{"formula": "CO2 adsorbed on the hydroxylated bixbyite Y2O3 (111) surface (3.1 bridging OH nm⁻²)", "case": "molecular adsorption, coverage 0.52 nm⁻²", "xc": "HSE06-D3//r2SCAN+rVV10", "remark": "not checked against measurements", "electronic adsorption energy ΔE_ads, exothermic negative [eV]": -1.82}
{"formula": "gaseous Al(OEt)⁺", "case": "doublet, cation of: ethoxoaluminium", "xc": "ωB97X-D3(BJ)", "d(Al–O) [angstrom]": 1.597}
{"formula": "Mn at the coincidence interface of Mo(110) with bcc Ta(110)", "case": "one solute atom per 0.63 nm², matched at 9:8 surface cells, rotated by 19.5°, Ta strained by 1.1% and 1.1%", "xc": "r2SCAN meta-GGA", "remark": "not checked against measurements; an idealized interface, with no sites tried inside the Ta; an atom of the conductor has entered the other material", "E_seg^FS, solute from a bulk substitutional site in Mo to the Mo fracture surface (negative = binding) [eV]": -1.21}
{"formula": "the gas-phase reaction GaH2F → GaH2 + F", "xc": "a collision-limit estimate on PBE0-D3(BJ)", "remark": "not checked against measurements", "upper limit of log10 k∞ (k∞ in s⁻¹) at 200 °C": -42.6, "upper limit of log10 k∞ (k∞ in s⁻¹) at 300 °C": -32.2, "upper limit of log10 k∞ (k∞ in s⁻¹) at 400 °C": -25.0}
{"formula": "WSi2N4 (monolayer, free-standing), defect: V_Si", "xc": "HSE06 hybrid DFT", "remark": "such sites, shapes and spins missed their lab check", "spin magnetic moment per supercell, charge state -1 [μ_B]": 1, "spin magnetic moment per supercell, charge state -2 [μ_B]": 0.0}
{"formula": "NH3 on an otherwise clean Cu(100) surface", "case": "molecular adsorption, coverage 0.99 nm⁻²", "xc": "RPBE", "d_min(N_ads-Cu_surf) [angstrom]": 2.16}
{"formula": "clean (111) surface of rhodium", "case": "etch step HF(g) → F (on 3 Rh) + H (on 3 Rh) (HF breaking its H-F bond), 0.99 nm² surface cell", "xc": "RPBE//r2SCAN+rVV10", "remark": "not checked against measurements; its electronic state is in doubt; r2SCAN+rVV10's magnetism here may be an artefact", "activation energy from the adsorbed state [eV]": 0.70, "apparent activation barrier relative to the separated reactants [eV]": 0.78, "E_a,rev [eV]": 0.60, "maximum energy climb along the reaction path, from any state to a later one [eV]": 0.78}
{"formula": "the reaction Ni(PF3)4* → Ni(PF3)3* + PF3* on Si-terminated NiSi2(111)", "xc": "RPBE//rev-vdW-DF2", "remark": "only an estimate, as no saddle converged; the reactant is unbound in this method, so this means little", "forward activation barrier from the adsorbed reactant [eV]": 1.70}
{"formula": "free-standing (11-20) film of 5 cation layers cut from hexagonal (P-3m1) La2O3", "case": "Miller indices referred to a 3.9 × 3.9 × 6.1 Å cell, clean surface", "xc": "r2SCAN+rVV10", "remark": "not checked against measurements", "mean Bader charge of the cations in cation layer 1, counted inward from the surface and averaged over the two faces [e]": 2.03, "mean Bader charge of the cations in cation layer 2, counted inward from the surface and averaged over the two faces [e]": 2.08, "mean Bader charge of the cations in cation layer 3, counted inward from the surface and averaged over the two faces [e]": 2.08}
{"formula": "ZB GaAs", "case": "vacancy on As's site, N_defect = 1e20 cm^-3, charge state +3, free-carrier scattering omitted", "xc": "PBEsol (partly with r2SCAN force constants) + T-matrix and Boltzmann transport", "remark": "the same calculation in r2SCAN missed its lab check on dopants that give free carriers; the defect's scattering is probably a little low; a lower structure may have been missed; this charge state may not be the stable one", "mode-averaged phonon-defect scattering rate at ν = 0.5 THz [ns⁻¹]": 0.43, "mode-averaged phonon-defect scattering rate at ν = 1 THz [ns⁻¹]": 9.2, "mode-averaged phonon-defect scattering rate at ν = 1.5 THz [ns⁻¹]": 77, "mode-averaged phonon-defect scattering rate at ν = 2 THz [ns⁻¹]": 120, "mode-averaged phonon-defect scattering rate at ν = 3 THz [ns⁻¹]": 110, "mode-averaged phonon-defect scattering rate at ν = 4 THz [ns⁻¹]": 26}
{"formula": "zinc-blende InAs", "sg": "F-43m", "case": "vacancy on As's site, N_defect = 1e20 cm^-3, charge state +3, free-carrier scattering omitted", "xc": "PBEsol (partly with r2SCAN force constants) + T-matrix and Boltzmann transport", "remark": "the same calculation in r2SCAN missed its lab check on dopants that give free carriers; the defect's scattering is probably a little low; the host's gap nearly or wholly closes in this functional; a lower structure may have been missed; this charge state may not be the stable one", "κ_ph at T = 200 K [W/(m·K)]": 9.70, "κ_ph at T = 400 K [W/(m·K)]": 5.90, "κ_ph at T = 600 K [W/(m·K)]": 4.28}
{"formula": "clean Ge(001) 2×1", "case": "reaction Ga (second layer) + Ge (top layer) → Ga (top layer) + Ge (second layer) (direct exchange between the top two layers; the two bonded atoms swap places directly, with no adatom or vacancy to help), 2.56 nm² surface cell", "xc": "transition-state theory on RPBE//r2SCAN+rVV10", "remark": "not checked against measurements", "log₁₀ of the first-order rate constant for barrier crossing at 300 °C, in s⁻¹": 7.3, "log₁₀ of the first-order rate constant for barrier crossing at 400 °C, in s⁻¹": 8.2, "log₁₀ of the first-order rate constant for barrier crossing at 500 °C, in s⁻¹": 8.9}
{"formula": "bilayer of PtSSe (S-Pt-Se from the bottom) on H-MoTe2 in AbA BcA stacking", "case": "stacking order: bottom → top, anions: uppercase, in-plane lattices: strained to match", "xc": "DFT-LDA", "remark": "not checked against measurements", "valence band edge E_v relative to the vacuum above the top surface [eV]": -4.834, "E_CBM − E_vac (top side) [eV]": -4.344}
{"formula": "initially bare Si(111), with adatoms and rest atoms (2×2), after adsorbing 5.2 H per nm²", "case": "removal of one surface atom as SiH2(g), 1.53 nm² cell", "xc": "RPBE//r2SCAN+rVV10", "remark": "not checked against measurements; a rebuilt layer, which a real surface needn't reach; an upper bound", "lowest removal energy found among the sites, with any ligands supplied by the surface [eV]": 4.57}
{"formula": "α-cristobalite SiO2(101) with 4.9 single silanols per nm²", "case": "C atom (in C8H20MoN3; bonded to 3 H and C; one of 6 alike) of the adsorbed product of the step O-Mo(NtBu)2(NMe2)* + NH3 → O-Mo(NtBu)2(NH2)* + HNMe2 (earlier: Mo(NtBu)2(NMe2)2 binds at O-H and loses NMe2 as HNMe2), coverage 0.61 per nm²", "xc": "PBEsol ΔSCF on r2SCAN+rVV10 geometries", "remark": "not checked against measurements; the product may have lower forms", "core-level C 1s binding-energy shift (relative to C bonded to 3 H and C in gaseous Mo(NtBu)2(NMe2)2) [eV]": 0.26}
{"formula": "amorphous SiO_x (x = 1.5) in a supercell of composition Si44O66", "case": "reaction Si-Si + HF → Si-F + H-Si of one molecule with one Si-Si bond, local geometry of one site picked for a low-lying saddle point: 2.33 Å bond from the attacked Si (bound to 2 O, 2 Si) to the leaving Si (bound to 2 O, 2 Si, angles to the bond 101°, 111° and 122°)", "xc": "transition-state theory on r2SCAN+rVV10", "remark": "not checked against measurements; the glass is a bond-switching model; the highest of 2 saddles; no tunnelling or back reaction", "decadic logarithm of the kinetic prefactor in s⁻¹ with the zero-point vibrational term at 900 °C": 12.7}